hexagonal YAlO3 (-0.8% axial strain in the [1-100] direction) was studied in HSE06@PBE, where its theoretical band gap equals 5.4 eV.
cubic BaZrO3 in Pm-3m (-2.4% uniaxial strain along [110]) was studied in vdW-DF-cx, where its energy relative to the unstrained cell equals 6.471 meV/atom and its uniaxial stress, positive in tension equals -5.892 GPa.
Within DFT-LDA, Ga2CS in P3m1 (lattice fixed to that of Al2CS) is found to have a mean distance to the nearest neighbour of 2.034 Å and a mean distance from the Ga site to its first shell of neighbours of 1.981 Å.
Sr2ZnWO6 in P21/c was studied in HSE06@PBE, where its theoretical smallest direct gap equals 5.141 eV.